Calculated properties

We ran BLYP on a (010) slab of IrPtGe2 (P21/m) (7.4 Å film) and found that its near-Fermi-level density of states (DOS, window half-width ≈ 0.2 eV) is 0.517 states/eV per atom.
When Mg5Zn4 (I4/mmm) is calculated with BEEF-vdW, the near-Fermi-level density of states (DOS, window half-width ≈ 0.2 eV) is 0.375 states/eV per atom.
When Sr2LaRh (R3m) is calculated with HSE03, the near-Fermi-level density of states (DOS, window half-width ≈ 0.2 eV) is 0.653 states/eV per atom and the ⟨v_F⟩ is 2.862 10⁵ m/s.
When the (11-20) surface of Ni3Cu2Ga (P-3m1) (7.9 Å film) is calculated with HSE06, the near-Fermi-level density of states (DOS, window half-width ≈ 0.2 eV) is 0.263 states/eV per atom.
When a slab cut parallel to the (10-11) plane of Pt2B (about 10 Å thick, with Ni for the outermost Pt) is calculated with WC, the near-Fermi-level density of states (DOS, window half-width ≈ 0.2 eV) is 0.394 states/eV per atom.
When a (010) slab of Fe2PtNi4 (Cm) (6.4 Å film) is calculated with r2SCAN+rVV10, the near-Fermi-level density of states (DOS, window half-width ≈ 0.2 eV) is 0.773 states/eV per atom, the electron spin polarization in an energy window around E_F is -63.09 % and the maximum local spin moment is 3.336 Bohr magnetons.
We ran PBEsol on a (100) slab of ZrTaRu (I4mm) (11.1 Å film) and found that its near-Fermi-level density of states (DOS, window half-width ≈ 0.2 eV) is 0.748 states/eV per atom.
We ran r2SCAN on a slab cut parallel to the (10-10) plane of Fe3Ga (about 13 Å thick, with Co for the outermost Fe) and found that its near-Fermi-level density of states (DOS, window half-width ≈ 0.2 eV) is 0.587 states/eV per atom, its electron spin polarization in an energy window around E_F is -44.19 % and its maximum local spin moment is 2.754 Bohr magnetons.